Calculations on AsBaHHg in P4/nmm, No. 129 with hybrid DFT (HSE06) (remark: doubtful: it relaxed to a cell whose proportions differ from the given one's by over 8%; without LO-TO splitting) yield a highest optical phonon frequency at Γ of 766 cm-1.
With DFT-PBEsol, we obtain for LuO$_4$Ta in P2/c, No. 13 (uniaxial ε_[010] = +2.4%, ε$_⊥$ = 0) (remark: without LO-TO splitting) a highest optical phonon frequency at Γ of 801 cm-1.
Calculations on Al$_2$In$_3$P$_2$Sb$_3$ in R3m, No. 160 with PET-MAD-S 1.6 (machine-learned potential) (remark: without LO-TO splitting) yield a highest optical phonon frequency at Γ of 426 cm-1.
With DFT (r2SCAN), we obtain for YVSe4 in I41/a (remark: without LO-TO splitting) a highest optical phonon frequency at Γ of 349 cm-1.